| compound | system | theory | remark | core-level Mo 3d5/2 binding energy (from the Fermi level, calibrated to one measured line) [eV] | core-level Mo 3d5/2 binding-energy shift (relative to the substrate's own line) [eV] |
|---|---|---|---|---|---|
| bare (110)-oriented molybdenum surface | surface Mo atom (bonded to H and 10 Mo, and to C and Al of the adsorbate; 0.1 Å above the adsorbate-free surface's top heavy atom) beside reacted AlEt3 (split into C4H10Al (on Mo) and C2H5 (on Mo)), 0.89 nm⁻² coverage | PBEsol ΔSCF on r²SCAN+rVV10 geometries | its lab check passed, but had no case like this; other products may be lower | 227.78 | -0.12 |